Formula; Case; Functional; Result
Hf0.5Zr0.5O2 + 6.25 at.% Si (cation basis), orthorhombic Pbca, antipolar; clamped to the polar phase's (111) plane at +2% biaxial strain, in its own lowest orientation, one quasi-random Hf15Zr15Si2O64 cell; r2SCAN+rVV10; "average QTAIM atomic charge of Si 3.27 e; average QTAIM atomic charge of Hf 2.73 e; average QTAIM atomic charge of Zr 2.69 e; average QTAIM atomic charge of O -1.37 e"
Pca2₁ ZrO2 with 6.25% Si on the cation sites; clamped to the polar phase's (111) plane at 0% biaxial strain, in its own lowest orientation, one quasi-random Zr30Si2O64 cell; r2SCAN+rVV10; "average QTAIM atomic charge of Si 3.30 e; average QTAIM atomic charge of Zr 2.69 e; average QTAIM atomic charge of O -1.36 e"